bixbyite diindium trioxide in Ia-3, rhodium-for-indium substitution (Rh_{In}), In position of site symmetry S6, charge state 0 / HSE / interatomic separation r(Rh-O) for the 6 O atoms closest to Rh 2.07 Å / Rh–O bond-stretching stiffness for each of the 6 O atoms closest to Rh 5.8 eV/Å²